First-principles data

CdBr2 (No. 166) by r2SCAN+rVV10 (remark: without LO-TO splitting) => ω_max(Γ) 185 cm^-1
Mo2SeS3 (P-6m2) by r2SCAN and r2SCAN+rVV10 (remark: signs depend on the cell's orientation) => electronic EO coefficient r22^el -0.06 pm/V